Calculated properties

| formula | space group | system | method | remark | result | experiment |
|---|---|---|---|---|---|---|
| Ti$_4$TaC$_5$ | I4/m, No. 87 | on the lattice of Zr4TaC5 | HSEsol+SOC | - | average DOS within approximately ±0.2 eV of the Fermi level 0.181 states/eV per atom | - |
| NaMnSi2O6 | C2/c | spins ferromagnetic | LAK | doubtful: it includes the strain energy of another functional's geometry | enthalpy of formation -2.8 eV atom⁻¹ | - |
| Mo4Ni | Fmmm | - | DFT (PBEsol) | - | calculated band gap 0.0 eV | - |
| Rh8Ni | I4/mmm | - | SevenNet-l3i5 (machine-learned potential) | without LO-TO splitting | maximum zone-center phonon frequency (no LO-TO splitting) 203 1/cm | - |
| CdBi2O6 | C2/m | - | MACE-MPA-0 (machine-learned potential) | - | enthalpy of formation -1.0 eV atom⁻¹ | - |
| Sc$_2$S$_3$ | Fddd, No. 70 | -1.2% biaxial strain in the (001) plane | SevenNet-l3i5 (machine-learned potential) | - | average volume per atom 21 Å³ per atom | - |
| Ba$_3$Sr$_5$Mg | Imm2, No. 44 | +1.5% biaxial strain in the (010) plane | DFT (r2SCAN) | - | average DOS within approximately ±0.2 eV of the Fermi level 1.073 states/eV per atom; E$_{strain}$ 1.285 meV/atom; mean biaxial stress (tension positive) 0.267 GPa | - |
| Mg$_2$InSbO$_6$ | R3, No. 146 | +2% uniaxial strain along [0001] | DFT (r2SCAN) | - | calculated minimum direct band gap 3.027 eV | - |
| TaWSe$_5$ | C2/c, No. 15 | - | DFT (r2SCAN) | - | enthalpy of formation -0.2 eV atom⁻¹ | - |
| Sr3NbFe2S9 | P-3m1 | - | PBEsol+SOC | - | calculated band gap 0.0 eV | - |
| TiW | P4$_2$/mmc, No. 131 | - | MACE-MPA-0 (machine-learned potential) | - | enthalpy of formation 0.0 eV atom⁻¹ | - |
| C6H4BBrO2 | C2/c | -2.25% biaxial strain in the (001) plane, other dimensions held | HSE06+D3 | doubtful | hole eff. mass (directional harmonic avg.) 2.998 m0 | - |
| Co$_2$C | Pnnm, No. 58 | +0.8% uniaxial strain along [001] | DFT (r2SCAN) | - | average DOS within approximately ±0.2 eV of the Fermi level 0.893 states/eV per atom; E$_{strain}$ 0.593 meV/atom; uniaxial tensile stress (negative in compression) 2.613 GPa | - |
| Mg$_2$ScNi$_9$ | R$\bar{3}$m, No. 166 | - | PBEsol+DMFT | - | calculated band gap 0.0 eV | - |
| Ta$_2$RuPt | Cmmm, No. 65 | +0.8% uniaxial strain along [001] | DFT (r2SCAN) | - | average volume per atom 16 Å³ per atom | - |
| Fe$_4$PtPdNi$_2$ | Cmmm, No. 65 | at 2.5 GPa | DFT (PBEsol) | - | net spin moment 1.6 μB per atom | - |
| SrPbTe$_2$ | P4/mmm, No. 123 | - | DFT (PBEsol) | - | average volume per atom 35 Å³ per atom | - |
| Fe$_3$As$_2$O$_8$ | P$\bar{1}$, No. 2 | -1% biaxial strain in the (001) plane | hybrid DFT (HSE06) | - | average volume per atom 13 Å³ per atom | - |
| LaAu$_2$Hg$_2$ | I4/mmm, No. 139 | - | DFT (r2SCAN) | - | average volume per atom 24 Å³ per atom | - |
| Sn$_2$PtS$_6$ | P$\bar{3}$m1, No. 164 | - | HSE06+D3(BJ) | - | enthalpy of formation -0.6 eV atom⁻¹ | - |
| Co$_6$TiSi$_4$ | P$\bar{6}$m2, No. 187 | - | PET-OMat-S (machine-learned potential) | without LO-TO splitting | maximum zone-center phonon frequency (no LO-TO splitting) 452 1/cm | - |
| ScPdNS | P4/mmm, No. 123 | on the lattice of ScNiNS | hybrid DFT (HSE06) | - | average DOS within approximately ±0.2 eV of the Fermi level 0.175 states/eV per atom; ⟨v$_F$⟩ 12.14 10⁵ m/s | - |
| 4H-ZnS | P6$_3$mc, No. 186 | started as P63mc | DFT (PBEsol) | - | static dielectric constant ε$_0$ 9 | ZnS (cubic, F-43m): static permittivity = 8.2 (single crystal, free (constant stress)) |
| Ga$_3$PAs$_2$ | P$\bar{3}$m1, No. 164 | on the lattice of In3PAs2 | r2SCAN+D3(BJ) | - | average DOS within approximately ±0.2 eV of the Fermi level 0.600 states/eV per atom | - |
| Ti$_5$CoSi$_2$ | P$\bar{4}$m2, No. 115 | - | optB86b-vdW | - | enthalpy of formation -0.5 eV atom⁻¹ | - |
| CdInGaGeN$_4$ | I$\bar{4}$, No. 82 | -2% uniaxial strain along [100] | hybrid DFT (HSE06) | - | calculated minimum direct band gap 1.842 eV; hole eff. mass (directional harmonic avg.) 0.401 m0; E$_{strain}$ 2.299 meV/atom; uniaxial tensile stress (negative in compression) -2.645 GPa | - |
| ordered SnS$_{1.2}$Te$_{0.8}$ | P3m1, No. 156 | - | HSEsol | - | calculated band gap 0.0 eV | - |
| Cu$_8$AgAu | P2/m, No. 10 | - | EAM (force field) | without LO-TO splitting | maximum zone-center phonon frequency (no LO-TO splitting) 250 1/cm | - |
| ordered In$_{0.6}$Al$_{0.4}$P$_{0.8}$As$_{0.2}$ | Imm2, No. 44 | - | B3PW91 | - | calculated minimum direct band gap 2.282 eV | - |
| Cu$_2$HgSnS$_2$Se$_2$ | Ama2, No. 40 | - | DFT (r2SCAN) | - | average volume per atom 23 Å³ per atom | - |
| Hg$_6$STe$_5$ | P3m1, No. 156 | - | DFT-LDA | - | calculated band gap 0.0 eV | - |
| YbLa2O4I | P4/mmm | +1% biaxial strain in the (001) plane | PET-OMat-S (machine-learned potential) | - | average volume per atom 20 Å³ per atom | - |